Computed values

formula  symmetry  case  functional  remark  result
Sr3NiO5  No. 2  -  r²SCAN+U  the magnetic order is undecided  largest local moment 0.95 μB; volume magnetization μ0M 0.05 T; unsigned degree of spin polarisation at EF 100 %; FM stabilisation energy against the most favourable competing order 1 meV per magnetic atom
Zr4IrSi4  No. 12  (31-1) surface plane  r2SCAN  -  E_surf 2.13 J/m2